Calculations on a bromine dopant on a tellurium site (next to 1 Ti and 2 Zr) in HfZr2TiTe8 [P2/m] (1/16 substitution) with rVV10 yield a density of states N(E) averaged over approximately EF ± 0.4 eV of 0.450 states/eV per atom.

Calculations on Au8In [I4/mmm] with PBEsol yield a density of states N(E) averaged over approximately EF ± 0.4 eV of 0.318 states/eV per atom and a largest normal-mode wavenumber at the simulation cell's Brillouin-zone center of 138.3 cm^-1.

Calculations on a bismuth dopant on a selenium site (site 3 of 3) in NbMoSe3Te [P-3m1] (1/18 substitution) with r²SCAN+rVV10 yield an energy of substitution of 1.99 eV.

Calculations on the In2Te(001) surface [C2/m] (thickness t = 12.4 Å) with mBEEF (remark: doubtful: it includes the strain energy of another functional's geometry) yield a specific surface energy of -0.16 J/m2.

With PBEsol, we obtain for a neutral vacancy on the oxygen sublattice (next to 2 Cr) in Sr3TiCr2O9 [P3m1] (cell size N_atoms = 45) a density of states N(E) averaged over approximately EF ± 0.4 eV of 0.360 states/eV per atom, a net μ_spin per cell of 0.006 μ_B and a maximum atom-resolved spin moment of 1.743 μ_B.

With r²SCAN, we obtain for the LuCu2Si2(100) surface [I4/mmm] (thickness t = 7.7 Å) a specific surface energy of 1.83 J/m2.

With PBEsol, we obtain for rutile CrO2 [P4_2/mnm] a density of states N(E) averaged over approximately EF ± 0.2 eV of 0.269 states/eV per atom, a spin polarisation near the Fermi level of 100 % and a maximum atom-resolved spin moment of 1.993 μ_B.

With r²SCAN+SOC, we obtain for TaVSi2As2 [P4mm] a density of states N(E) averaged over approximately EF ± 0.4 eV of 0.247 states/eV per atom.

With HSE06, we obtain for the (10-10) surface of SrAu2AgZn2 [P-3m1] (7.7 Å film) a WF of 4.23 eV.

With PBEsol, we obtain for ScBiFe2O6 [Amm2] (remark: not the ground state) a maximum atom-resolved spin moment of 3.647 μ_B.

With HSE06, we obtain for the SrLaGaO4(100) surface [I4mm] (thickness t = 7.7 Å) an average nearest-neighbor distance of 2.097 Å, a distance between the top and bottom atomic planes of the slab of 6.173 Å and a minimum interatomic distance of 1.889 Å.

With HSE06, we obtain for a neutral Sr vacancy in SrHfP2 [R3m] (28-atom cell) a density of states N(E) averaged over approximately EF ± 0.4 eV of 0.199 states/eV per atom.

With Stillinger-Weber (force field), we obtain for Zn2Cd2SSe2Te [Amm2] a bulk modulus of 64 GPa.

With HSE12s, we obtain for the KNO2(001) surface [P2_1/c] (thickness t = 6.7 Å) an electron affinity of 1.45 eV.

Calculations on BaV2F12 [P1] with PET-MAD-S 1.6+D3(BJ) (machine-learned potential) (remark: without LO-TO splitting) yield an ω_max(Γ) of 788 cm^-1.

With r²SCAN+D3(BJ), we obtain for a 2D slab of InAlSe3 [R3m] (layer number N = 1) a ΔHf of -0.76 eV per atom.

With HSE06, we obtain for the Sr2AuAl(11-20) surface [R3m] (thickness t = 4.5 Å) (remark: doubtful: it includes the strain energy of another functional's geometry) a specific surface energy of 0.60 J/m2.

Calculations on a 2D slab of PbCdBr2I2 [C2/m] (layer number N = 1) with r²SCAN+D3(BJ) yield an ionization potential (IP) of 6.71 eV.

With r²SCAN, we obtain for Pd2Cu [I4/mmm] an average volume per atom of 13.8 Å³ per atom.

Calculations on the (11-20) surface of Zr2ZnN [R-3m] (8.1 Å film) with HISS+SOC yield a density of states N(E) averaged over approximately EF ± 0.2 eV of 0.396 states/eV per atom.

With HSEsol, we obtain for a neutral vacancy on the silicon sublattice (site 2 of 5) in Ge4Si5C3 [P3m1] (cell size N_atoms = 48) a density of states N(E) averaged over approximately EF ± 0.4 eV of 0.129 states/eV per atom.

Calculations on a neutral phosphorus antisite on the antimony site in B4PAs2Sb [Cm] (cell size N_atoms = 48) with PBEsol yield a calculated largest Eg near the Fermi energy of 0.779 eV and a calculated energy of the lowest unoccupied state relative to the highest occupied state of 0.779 eV.

Calculations on β-LiFePO4 with HISS (remark: doubtful) yield a calculated largest Eg near the Fermi energy of 4.941 eV.

Calculations on the (010) surface of SrCaO4 [C2/m] (4.7 Å film) with PBEsol yield an electron affinity of 1.33 eV.